We ran r2SCAN+D4 on F<sub>6</sub>MgZn<sub>2</sub> [P-31m] and found that its effective mass of electrons is 0.50 m₀.
When Al<sub>2</sub>OY<sub>6</sub> (111) [Fm-3m] (10.9 Å thick) is calculated with DFT-r2SCAN, the vacuum work function is 3.6 eV.
When Ag<sub>2</sub>Ca<sub>4</sub>GaZn [R-3m] is calculated with MACE-MPA-0 (machine-learned potential), the min. optical phonon freq. at Γ (imag. as negative) is 52.91 cm^-1.
We ran DFT-HSE06 on Cu<sub>3</sub>O<sub>4</sub>Sr [Pm-3n] and found that its mean density of states in a window of roughly ±0.4 eV centred on E<sub>F</sub> is 0.323 states/eV per atom.
When the (110) surface of TiVO4 [C2221] (9.2 Å film) is calculated with PBEsol+DMFT, the largest long-lived d-shell local moment in the paramagnetic state is 1.899 Bohr magnetons and the largest instantaneous d-electron local moment is 2.163 Bohr magnetons.
We ran DFT (LDA) on Zn substituting for Al (next to 12 Al) in Al<sub>7</sub>Ni [Fm-3m] (substituted fraction x = 1/28) (remark: doubtful: it includes the strain energy of another functional's geometry) and found that its substitution energy E<sub>sub</sub> is 0.2 eV.
We ran DFT-PBEsol on AsNi<sub>5</sub> (110) [C2/m] (4.1 Å thick) and found that its E<sub>surf</sub> is 1.8 J/m².
We ran HLE17 on a sheet of Sr2SnI6 [C2/m] (2 layers) and found that its hole effective mass m<sub>h</sub>* harmonically averaged over directions is 1.750 m₀.